The point defect Cl$_{\mathrm{O}}$ in cubic Y$_{2}$O$_{3}$ [#206] (charge 0, spin 1/2, about C1 symmetry, nucleus: Y with 6 O at 2.27 to 2.34 Å, 3.62 Å from the atom with the most spin) was studied in r²SCAN on HSE06 geometries (remark: hardly checked against measurements for such a metal; the orbital term is left out, and may be large; the isotropic part lacks core polarization), where its isotropic HFCC of ⁸⁹Y equals -20.6 MHz and its axial component b of the ⁸⁹Y hyperfine tensor (where A∥ = a + 2b) equals -1.33 MHz. an isolated Ta adatom on strained Mo(110) (in-plane ε$_{xx}$ = ε$_{yy}$ = −3%) was studied in GGA-PBEsol (remark: not checked against measurements), where its adatom migration barrier for hopping in the most favourable direction equals 0.494 eV. An F atom (in F5W; bonded to W; F-W 1.90 Å; one of 4 alike) of the adsorbed product of the step WF6 → WF5* + F* on bare InAs(110) (coverage 0.64 per nm²) was studied in r²SCAN+rVV10 (remark: the product may have lower forms), where its vertical position with respect to the top non-H surface atom prior to adsorption equals 0.8 Å. The band of the C-H stretch of CH3 bonded to N (the higher in wavenumber of 2 such; one mode per cell) at the reacting site after the step SiMe2(NMe2)2 → SiMe2(NMe2)* + NMe2* on HfO$_{2}$($\bar{1}$11) (monoclinic, clean surface) (1.3 nm² per periodic cell) was studied in rev-vdW-DF2 (remark: the product may have lower forms), where its ⟨d⟩ of the stretching bonds equals 1.096 Å.